First-principles data

At the r2SCAN + spin-orbit coupling level, mobile electrons in NaH2AsO4·H2O (space group P21/m, No. 11) shows a S (300 K, doping 1e+18 cm⁻³) of -418 uV/K, a S (300 K, doping 1e+19 cm⁻³) of -226 uV/K and a S (300 K, doping 1e+20 cm⁻³) of -76 uV/K. At the DFT-r2SCAN level, MgMoO4 (space group Cmcm, No. 63) (at 600 K) shows a median MFP of heat-carrying phonons of 8.8 nm, a median speed of heat-carrying phonons of 2.9 km/s and a median relaxation time τ of the heat carriers of 3.1 ps. At the r2SCAN+rVV10 and r2SCAN level, Cu2Ga2Te3Se (space group C2) shows an elastic stiffness constant C44 of 39.0 GPa, an elastic stiffness constant C55 of 26.1 GPa, an elastic stiffness constant C66 of 39.9 GPa, an elastic stiffness constant C15 of -10.4 GPa, an elastic stiffness constant C25 of 0.5 GPa and an elastic stiffness constant C35 of 9.6 GPa. At the DFT-r2SCAN level, BaSrF4 (space group P4/mmm, No. 123) shows an average on-site force constant of Ba of 131 N/m, an average on-site force constant of Sr of 113 N/m and an average on-site force constant of F of 64 N/m. At the r2SCAN + spin-orbit coupling level, mobile electrons in hexagonal antiperovskite Ba3BiN (remark: The undoped crystal's own electrons and holes change the coefficient by 10 μV/K or more up to 10¹⁸ per cm³ at 900 K, and the second set's often at heavier doping and lower temperature too. Those values hang on the gap, and on giving electrons and holes the same relaxation time. r2SCAN usually makes a gap too narrow. HSE06 gives these bands a gap of 0.99 eV) shows a peak τ-scaled power factor σS²/τ at 300 K of 8.0 ×10¹⁰ W/(m K² s), a peak τ-scaled power factor σS²/τ at 600 K of 28 ×10¹⁰ W/(m K² s) and a peak τ-scaled power factor σS²/τ at 900 K of 50 ×10¹⁰ W/(m K² s). According to r2SCAN+rVV10, AuS (space group C2/m, No. 12) (at 300 K) has a median speed of heat-carrying phonons along the highest-κ direction of 1.8 km/s and a median phonon lifetime (heat-carrying modes, κ_max direction) of 26 ps. At the r2SCAN+U level, Ca3FeRhO6 (space group R-3c) (at 300 K) shows a phonon thermal conductivity along the a axis of 3.5 W/m-K, a lattice thermal conductivity along [010] of 3.5 W/m-K and a LTC along the c-axis of 6.2 W/m-K. According to DFT-r2SCAN, alpha-LaB3O6 has an average on-site force constant of La of 201 N/m, an average on-site force constant of B of 580 N/m and an average on-site force constant of O of 381 N/m. At the DFT-r2SCAN level, AgPtAsS2 (space group Cmc21, No. 36) shows an elastic stiffness constant C44 of 1.3 GPa, an elastic stiffness constant C55 of 37.3 GPa and an elastic stiffness constant C66 of 28.1 GPa. At the r2SCAN + spin-orbit coupling level, p-type transport in MgAs2O6 (space group P-31m, No. 162) shows a S (300 K, doping 1e+18 cm⁻³) of 805 uV/K, a S (300 K, doping 1e+19 cm⁻³) of 607 uV/K, a S (300 K, doping 1e+20 cm⁻³) of 409 uV/K and a S (300 K, doping 1e+21 cm⁻³) of 213 uV/K. At the DFT-r2SCAN level, InVO2(SeO3)2 (space group Pm, No. 6) shows a Tr(ε∞)/3 of 4.08. According to HSE06 + spin-orbit coupling, Sc2Te3 (space group R-3, No. 148) has an intrinsic charge-carrier density (ni, 300 K) of 5.6e+14 cm^-3, an intrinsic charge-carrier density (ni, 600 K) of 3.7e+17 cm^-3 and an intrinsic charge-carrier density (ni, 900 K) of 4.1e+18 cm^-3.